First-principles data

Calculations on rhombohedral B<sub>2</sub>Ba<sub>2</sub>MgO<sub>6</sub> in R-3m with PBEsol yield a lowest optical phonon at the zone centre (negative if imaginary) of 58.18 cm⁻¹, a mean lattice thermal conductivity at 300 K of 2.828 W/(m K), a lattice thermal conductivity across the c axis at 300 K of 3.167 W/(m K) and a mean lattice thermal conductivity at 300 K with a single isotope of each element of 2.848 W/(m K).